Simulation summary

compound; space group; system; functional; remark; result
Ga9In15Te12As2Se10; Cm, #8; dopants close together; B3LYP; doubtful: it includes the strain energy of another functional's geometry; pairwise interaction energy ΔE_int (positive = repulsive) -0.471 eV
Mg2KCsSb2; P4mm, #99; -; DFT-r2SCAN; -; atomic volume 35 Å³ per atom